Calculated properties

crystal & symmetry & system & method & result & experimental value \\
\hline
Sc2MoO6 & P321 & - & PBE0 & volume 11.6 Å³/atom & - \\
Ag2InBS4 & I-4 & - & HSE06 & calculated least direct gap 2.41 eV; density 4.81 g/cm³; energy above competing phases 32 meV/atom & - \\
BaTe3O7 & P21/c & - & AMSET without the carriers' screening of phonons (r2SCAN's bands fitted to HSE06's, with spin-orbit coupling) & mobility of electrons at 900 K by AMSET 0.0 cm²/(V s); peak power factor with electrons at 900 K by AMSET 1.0 μW/(cm K²); Seebeck coefficient with 10¹⁹ electrons per cm³ at 900 K by AMSET -536 μV/K; peak figure of merit with electrons at 900 K for an assumed lattice 0.09; mobility of electrons at 900 K by AMSET along the second-best axis 0.0 cm²/(V s); rate at which polar phonons scatter electrons in the pure crystal at 900 K 1298.6 per ps & - \\
Y4PtGa3 & Imm2 & - & r2SCAN & formation energy -0.89 eV/atom & - \\
Mn3C & Pnma & - & r2SCAN & bulk modulus 116 GPa & - \\
Hf2TaMn3 & P63/mmc & - & r2SCAN & shear modulus 72 GPa; Young's modulus 176 GPa & - \\
MgCdBe2Se4 & I-42m & (101) surface & r2SCAN+rVV10 & surface energy 0.68 J/m2 & - \\
chalcopyrite LiInSe2 & I-42d & - & HSE06+D3 & calculated least direct gap 2.72 eV; density 4.70 g/cm³; energy above competing phases -46 meV/atom & LiInSe2 (orthorhombic, Pna21): band gap = 2.86 eV (direct), density = 4.47 g/cm³ \\
Mn4Fe3Al & R-3m & double counting: fixed, bands: r2scan, kelvin: 600 & r2SCAN+DMFT at 600 K with a fixed double counting & resistivity's change with a tenth of the assumed scattering rate 5 %; paramagnet's power factor at 600 K by DMFT 0.0 μW/(cm K²); paramagnet's electronic thermal conductivity at 600 K by DMFT 12.8 W/(m K) & - \\
double perovskite Ba2ZnWO6 & - & - & r2SCAN0 & static dielectric constant 30.5 & static permittivity = 29.1 (ceramic, at 6.8 GHz, sintered at 1330 C) \\
ordered Hf0.5Zr0.5Fe2 & F-43m & - & r2SCAN, quasi-harmonic to first order & mean linear thermal expansion at 300 K by r2SCAN 7.93 10⁻⁶/K; mean linear thermal expansion from 300 to 1000 K by r2SCAN 8.4 10⁻⁶/K; mean Grüneisen parameter at 300 K by r2SCAN 1.29; thermal pressure coefficient at 300 K by r2SCAN 3.40 MPa/K & - \\
MnNi2As & Fm-3m & - & r2SCAN & largest atomic moment 3.76 μB; magnetisation 1.05 T; size of the spin polarisation at Fermi level 19 %; lead of parallel spins over the best other order 62 meV per magnetic atom & - \\
CuPdSbS3 & P212121 & - & derived from AMSET without the carriers' screening of phonons (r2SCAN's bands fitted to HSE06's, with spin-orbit coupling), and from the phonons' Boltzmann equation (r2SCAN+rVV10) & peak figure of merit with holes at 600 K for the lattice scaled from 300 K 0.56 & - \\
K2CuNbSe4 & Fddd & - & Boltzmann equation in r2SCAN & share of the lattice thermal conductivity that is tunnelling between modes at 300 K by the Boltzmann equation in r2SCAN 25.70 %; ratio of the best direction's lattice thermal conductivity to the worst's at 300 K by the Boltzmann equation in r2SCAN 3.31; lattice thermal conductivity in its worst direction at 300 K by the Boltzmann equation in r2SCAN 0.26 W/(m K); mean width of the phonons, as a share of their frequency, at 300 K by the Boltzmann equation in r2SCAN 7.60 %; mean lattice thermal conductivity in r2SCAN at 300 K 0.487 W/(m K) & - \\
ordered CuTe0.5Se1.5 & Cc & temperature: 300 & PBEsol & lattice thermal conductivity along c at 300 K by the Boltzmann equation in PBEsol 0.68 W/(m K) & - \\
MgZrO3 & R3c & - & r2SCAN & electronic permittivity by r2SCAN 4.02 & - \\